First-principles data

Compound, Symmetry, Case, Method, Result
MgGa2Al2, I4/mmm, -, r2SCAN meta-GGA, atomic volume 19 A^3/atom
GaAsO4, I-4, on the lattice of GaVO4, HSEsol, computed minimum direct band gap 4.816 eV
RuPSe, P2_1/c, -, r2SCAN meta-GGA, computed bandgap energy 0.3 eV
3R-WS2, R3m, -2.4% uniaxial strain along [1-100], optB86b-vdW, strain energy 7.888 meV per atom; uniaxial stress σ (positive in tension) -5.842 GPa